Simulation summary

At the r2SCAN level, Hf4Ti8Bi3Sb [#8] shows a mean bond length at the Sb site for 9-fold coordination of 2.923 Å and a mean bond length at the Bi site for 9-fold coordination of 2.954 Å.

At the r2SCAN level, Hf4SbAs [Cmcm] shows a mean bond length at the Sb site for 9-fold coordination of 2.906 Å.

At the r2SCAN level, Ca6Sc2N2Bi3Sb [#5] shows a mean bond length at the Sb site for 9-fold coordination of 3.256 Å and a mean bond length at the Bi site for 9-fold coordination of 3.273 Å.

According to r2SCAN, Hf4Co2SnSb [#2] has a mean bond length at the Sb site for 9-fold coordination of 2.908 Å.